| Crystal | Symmetry | Case | Theory | Density of states at the Fermi level [states/(eV atom)] |
|---|---|---|---|---|
| Al3Sc | Pm-3m | randomly placed Ta atoms on Sc sites, 12.0 per 100 lattice sites, or 48% of the Sc sites | DFT (PBEsol) | 0.45 |